First-principles data

Crystal, System, Functional, Remark, Shortest Ti-O bond length between adsorbate and surface [Å], "Length of the shortest O-H···I H-bond, measured from the surface H atom to the acceptor [Å]", Maximum adsorption-induced I–Ti bond length change [Å]
TiI4 on amorphous SiO2 with 4.1 OH/nm², "coverage 0.69 × 10¹⁴ cm⁻², molecular state", r2SCAN+rVV10, "one small patch, and a learned potential made the glass; the surface is metastable, as it has a lower form", 2.21, 2.67, 0.176